Simulation summary

Compound  Space group  System  Functional  Result
Fr2TlTaO4  Imm2  point defect S_O (5-fold site), 3.12% S doping  DD-RSH-CAM  calculated largest eigenvalue gap in the neighborhood of the Fermi level 5.853 eV; calculated HOMO-LUMO energy gap ΔEHL 5.853 eV
SrAg2GaS4  I-42m  -  HSE06  electronic DOS in a window of about ±0.2 eV centered on the Fermi energy 0.313 states/eV per atom